Calculated properties

Compound & Space group & System & Functional & Remark & Result & measured \\
\hline
Rh3Ru(0001) surface & P6_3/mmc & 8.6 Å thick film & HSE06 hybrid DFT & - & density of states within about 0.2 eV of the Fermi level 1.010 states/eV per atom & - \\
In5Hf6Sb & Cmmm & In-site Cd (CdIn) (site 2 of 3), sublattice concentration 1/15 & r2SCAN meta-GGA & - & lattice constant a 4.403 Å; lattice constant b 13.33 Å; lattice constant c 8.756 Å; mean distance from the doped site to its 12 nearest neighbours 3.118 Å; change in volume per atom -0.183 % & - \\
V5Cr & P63/mmc & (10-10) surface, 4.3 Å film & DFT-LDA & doubtful: it includes the strain energy of another functional's geometry & surface energy 3.0 J/m2 & - \\
Ni2HfGe2 & P4/nmm & (100) surface, 5.6 Å film & r2SCAN meta-GGA & - & density of states within about 0.2 eV of the Fermi level 0.665 states/eV per atom & - \\
AlIrNbLi(110) surface & F-43m & 4.3 Å thick film & r2SCAN meta-GGA & - & mean distance to the nearest neighbour 2.514 Å; distance between the film's outermost nuclei 3.048 Å; shortest distance between two atoms 2.401 Å & - \\
KHBr2 & P63/mmc & - & r2SCAN meta-GGA & - & volume 36 Å³/atom & - \\
KAsSeO6(11-20) surface & P312 & 7.3 Å thick film & HSE06 hybrid DFT & - & electron affinity 4.2 eV & - \\
Ru12Mo3W & P-6m2 & - & HSE06 hybrid DFT & - & density of states within about 0.4 eV of the Fermi level 0.830 states/eV per atom & - \\
NaCN4H3O & Pmma & - & r2SCAN meta-GGA & doubtful & hole mass (harmonic mean over directions) 1.822 m_e & - \\
MnSc2Mg(110) surface & P4/mmm & 6.7 Å thick film & DFT (PBEsol) & - & magnetic moment 0.5 μB/atom & - \\
Bi2InO4F & C2/m & (010) surface, 5.1 Å film & r2SCAN meta-GGA & - & surface energy 1.2 J/m2 & - \\
SnCdO2(100) surface & P2_1/m & 11.9 Å thick film & HSE06 hybrid DFT & - & electron affinity 2.9 eV & - \\
HfY5N6(010) surface & C2/m & 10.1 Å thick film & DFT (PBEsol) & - & surface energy 2.2 J/m2 & - \\
RbO8 & P4/mmm & neutral O vacancy, 36-atom cell & DFT-LDA & - & density of states within about 0.4 eV of the Fermi level 0.380 states/eV per atom & - \\
ZnP2(100) surface & Pna2_1 & 9.2 Å thick film & DFT (PBEsol) & - & ionization potential 5.0 eV & - \\
Lu5LaN6 & C2/m & - & r2SCAN meta-GGA & - & formation energy -1.9 eV/atom & - \\
Sn7Nb10 & P-31m & neutral O at an interstitial site (O_i), supercell of 34 atoms, under tin-rich conditions & DFT (PBEsol) & - & formation energy -2.4 eV & - \\
4H(a)-TaSe2 & - & - & BEEF-vdW & - & density of states within about 0.4 eV of the Fermi level 0.666 states/eV per atom & - \\
CdSe & P42/mnm & (001) surface, 6.5 Å film & HSE06 hybrid DFT & - & calculated smallest direct gap 2.231 eV & bulk CdSe (hexagonal, P63mc): band gap = 1.74 eV \\
AgMg3Sr4(110) surface & P4/mmm & 8.6 Å thick film & HSE06 hybrid DFT & doubtful: it includes the strain energy of another functional's geometry & surface energy 0.5 J/m2 & - \\
Cu4AgLa2Ge3 & P-4m2 & Ge-site Zn (ZnGe) (4-fold site), sublattice concentration 1/12 & r2SCAN meta-GGA & - & lattice constant a 4.292 Å; lattice constant c 9.998 Å; mean distance from the doped site to its 4 nearest neighbours 2.601 Å; change in volume per atom 0.105 % & - \\
Zn4Cr(110) surface & I4/m & 12.6 Å thick film & HSE12s & - & calculated band gap 0.0 eV & - \\
GaIn2P3 & Pmn2_1 & Ga-site Zn (ZnGa), sublattice concentration 1/4 & r2SCAN meta-GGA & - & substitution energy 1.0 eV & - \\
Pb5STe3Se & Imm2 & - & HSE06 hybrid DFT & doubtful: the cell and its end members may not have kept one structure & energy of mixing from Pb5SSe4 and Pb5STe4 in the Immm structure 13.84 meV/atom & - \\